Calculated properties

r²SCAN predicts that beta-KSiH3 (Pnma) has an electron density of states mass of 0.76 m_e, an effective density of conduction states at 300 K of 1.7e+19 per cm³, a distance to the next conduction band of 0.06 eV, a hole mass of 2.1 m_e, a hole density of states mass of 3.7 m_e and an effective density of valence states at 300 K of 1.8e+20 per cm³.